Simulation summary

compound & symmetry & case & method & result \\
\hline
Zr2GeSi3 & C2221 & - & r2SCAN meta-GGA & K$_0$ 130 GPa \\
Y2CI2 & P-3m1 & (0001) surface & r2SCAN+rVV10 & VBM depth below vacuum 5.36 eV \\